DFT results

Q: What does SevenNet-l3i5+D3(BJ) (machine-learned potential) give for a sheet of MnBi2Te4 (R-3m) (2 layers)?
A: The cleavage energy is 0.46 J/m2.

Q: What does DFT-PBE give for Lu2TaNbO8 (P2)?
A: The hole mass (harmonic mean over directions) is 1.968 m_e.